Calculated properties

Task: estimate the HSE06 result for Ca3Ga3TaSi2O14 (space group P321).
Answer: calculated bandgap energy 5.9 eV

Q: What does HSE06 give for TlMgF3 (space group P6_3/mmc, no. 194)?
A: The calculated bandgap energy is 5.8 eV.

Q: What does DD-r2SCANH with spin-orbit coupling give for Ba3Sc2O6 (space group I4/mmm)?
A: The calculated bandgap energy is 4.3 eV.

Task: estimate the r2SCAN result for Ta2MoSn (space group P4/nmm).
Answer: calculated bandgap energy 0.0 eV